Calculated properties

formula; case; theory; remark; result
the reaction Ru(C2H5)Cp(CO)2* → Ru(CH3CH)Cp(CO)2* + H* on Ru(0001) precovered with 1.9 (Cp) per nm²; 1.59 nm² cell; harmonic transition-state theory on optB88-vdW//rev-vdW-DF2; "the same calculation in rev-vdW-DF2 missed its lab check on clean surfaces' barriers; may be too fast, as any rise to the separated fragments isn't counted"; "log10 k_f(200 °C) in s⁻¹ 8.7; log10 k_f(300 °C) in s⁻¹ 9.5; log10 k_f(400 °C) in s⁻¹ 10.1; log10 of the reactive sticking coefficient at 300 °C, neglecting site blocking by the layer 0.0"
CCHCHC(O)CHC* → CCHC(O)CHCC* + H* on Mo(110); -; harmonic transition-state theory on r2SCAN+rVV10//rev-vdW-DF2; the same calculation in rev-vdW-DF2 missed its lab check on barriers; "log10 k_f(200 °C) in s⁻¹ 5.3; log10 k_f(300 °C) in s⁻¹ 6.7; log10 k_f(400 °C) in s⁻¹ 7.7; log10 of the backward rate constant in site⁻¹ s⁻¹ at 300 °C and unit coverages 4.1"
the reaction AlH(Me-amd)* → Al(Me-amd)* + H* on Al/Ni-terminated NiAl(110); Me-amd: N,N'-dimethylacetamidinate; harmonic transition-state theory on r2SCAN+rVV10//rev-vdW-DF2; the same calculation in rev-vdW-DF2 missed its lab check on barriers; "log10 k_f(200 °C) in s⁻¹ 12.3; log10 k_f(300 °C) in s⁻¹ 12.4; log10 k_f(400 °C) in s⁻¹ 12.6; log10 of the backward rate constant in site⁻¹ s⁻¹ at 300 °C and unit coverages 11.1"
the reaction HCN* → CN* + H* on Si/Ti-terminated C54-TiSi2(131) (axes a < b < c); -; harmonic transition-state theory on rev-vdW-DF2; "this method missed its lab check on barriers; the surface itself rearranges"; "log10 k_f(200 °C) in s⁻¹ 7.3; log10 k_f(300 °C) in s⁻¹ 8.4; log10 k_f(400 °C) in s⁻¹ 9.2"